DFT results

Si3H, Sb substituting for Si (site 2 of 3) in a sheet, 1 in 24
functional: DFT-PBE
remark: doubtful
WF: 3.48 eV

RbLi2H3 in P-3m1, No. 164, Mg atom occupying a Li lattice site (MgLi), 12.5% Mg
functional: DFT-PBE
remark: doubtful
M_tot per cell: 0.212 μ_B
max. atomic spin moment m_s: 0.010 μ_B

In2Ga3As5 in Imm2
functional: MACE-MPA-0 (machine-learned potential)
minimum optical phonon frequency ω_min at the Γ point (imaginary modes negative): 45.53 cm^-1

LiCo3Fe3SiGe3 in R3m
functional: PET-OMat-S (machine-learned potential)
VRH shear modulus G: 74.55 GPa
VRH Young's modulus: 191.5 GPa
stiffness matrix element C11: 270.9 GPa
stiffness matrix element C12: 109.9 GPa
stiffness matrix element C13: 68.87 GPa
stiffness matrix element C33: 296.1 GPa

CrGeTe2(0 0 1) surface in Pnnm, No. 58, 8.1 Å film
functional: DFT (LDA)
magnetic moment per atom: 1.00 Bohr magnetons per atom

nickel monoaluminide (NiAl) in C2/m, No. 12, (1 0 0)-oriented surface, 16.0 Å film
functional: DFT-r2SCAN
calculated E_g: 0.00 eV
lab value: bulk NiAl (CsCl structure, Pm-3m): band gap = 0 eV (metallic, no gap)

SnSi2GeO8 in C2, No. 5
functional: DFT (LDA)
directionally averaged hole effective mass (harmonic mean): 3.330 mₑ

ordered Hf0.5Zr0.5C in R-3m, No. 166
functional: PET-OMAD-S (machine-learned potential)
V/N: 12.5 Å³/atom

ordered Sc0.5Al0.5N in R-3m, No. 166
functional: DFT-PBE
unit-cell edge length a: 3.057 Å
c-axis length: 14.82 Å
calculated density: 4.149 g cm⁻³
mean distance to the closest neighbouring atom: 2.128 Å
shortest interatomic distance d_min: 2.100 Å

In2SeS in P-3m1
functional: revPBE+D3(BJ)
stiffness matrix element C13: 16.44 GPa
stiffness matrix element C33: 50.57 GPa
stiffness matrix element C44: 12.39 GPa

IrPt4(0 0 1) surface in I4/m, No. 87, 3.9 Å film
functional: DFT (LDA)
mean density of states in a window of roughly ±0.2 eV centred on E_F: 1.602 states/eV per atom

Ag9Ga2Sn in P-3, No. 147, neutral Sn self-interstitial (Sn_i), 36-atom cell, from the pure elements
functional: DFT-PBEsol
remark: doubtful: the cell, or its vacuum, may be too small for this result
formation energy: 1.68 eV

Al3In3P4As2 in Cm
functional: LAK
calculated E_g: 2.08 eV

CoNiSi2(0 0 1) surface in P21, No. 4, 8.9 Å film
functional: optB86b-vdW
mean density of states in a window of roughly ±0.2 eV centred on E_F: 0.511 states/eV per atom

ZrSiC2 in P63mc, No. 186
functional: DFT-PBEsol
V/N: 13.1 Å³/atom

RuNiAl3(1 0 0) surface in I4mm, No. 107, 9.2 Å film
functional: DFT-r2SCAN
surface energy σ: 2.47 J/m^2

CoNiB2 in Amm2, No. 38, neutral missing B atom (VB) (site 2 of 2), 24-atom cell, from the pure elements
functional: MACE-MPA-0 (machine-learned potential)
formation energy: 0.41 eV

ordered In0.75Ga0.25N in Pm, No. 6
functional: DFT-PBEsol
unit-cell edge length a: 5.578 Å
b: 3.434 Å
c-axis length: 5.981 Å

MgCdS2 in P3m1, (11-20) surface, 4.1 Å film
functional: PBE0@PBE
E_vac − E_CBM: 2.91 eV

yttrium hexaboride (YB6) in Pm-3m, No. 221, neutral missing Y atom (VY), 28-atom cell, Y-rich
functional: MACE-MPA-0 (machine-learned potential)
formation energy: 3.54 eV

ScCuTe2(11-20) surface in P3m1, No. 156, 8.5 Å film
functional: HSE03
E_vac − E_CBM: 3.75 eV

Zn2GaAl3O8 in Cm, No. 8, neutral missing Zn atom (VZn) (site 2 of 2), 28-atom cell
functional: DFT-r2SCAN
M_tot per cell: 2 μ_B
max. atomic spin moment m_s: 0.330 μ_B

WMoSe2S2 in P3m1, No. 156, neutral missing W atom (VW) (next to 6 S), 36-atom cell, from the pure elements
functional: DFT-r2SCAN
remark: doubtful: it includes the strain energy of another functional's geometry
formation energy: 5.64 eV

CoCuAl2(0 1 0) surface in Pmc21, No. 26, 5.1 Å film
functional: vdW-DF-C09
WF: 4.44 eV